orthorhombic ScNiAs (space group #62) by r2SCAN+rVV10 => magnetic moment 0.00 Bohr magnetons per atom